Simulation summary

Within r2SCAN meta-GGA, sulfur trapped by the aluminum vacancy in trinickel aluminide (Pm-3m) (remark: not checked against measurements; run without spin, though r2SCAN would give the crystal moments) is found to have a log₁₀(N_vac/N_host) for a trapped S fraction of 0.5 at T = 100 °C of -43.3, a log₁₀(N_vac/N_host) for a trapped S fraction of 0.5 at T = 400 °C of -25.2 and a log₁₀(N_vac/N_host) for a trapped S fraction of 0.5 at T = 800 °C of -16.8.
Within r2SCAN on rescaled RPBE geometries, S trapped at a vacancy in Co (Fm-3m) (ferromagnetic) (remark: not checked against measurements; it has a very soft mode at the vacancy, so its vibrations are rough; this functional tends to overestimate metals' moments) is found to have a log₁₀(N_vac/N_host) for a trapped S fraction of 0.5 at T = 100 °C of -50.9, a log₁₀(N_vac/N_host) for a trapped S fraction of 0.5 at T = 400 °C of -29.4 and a log₁₀(N_vac/N_host) for a trapped S fraction of 0.5 at T = 800 °C of -19.5.